Computed values

tetragonal WCr2PtN [P4/mmm] by DFT-PBEsol => polycrystalline transverse sound velocity 3.334 km s⁻¹, θD from the mean sound velocity 483.2 K